Computed values

Compound; Space group; Method; Net magnetic moment [μB/atom]
orthorhombic Sc3GeS2; Immm; r2SCAN+rVV10; 0.0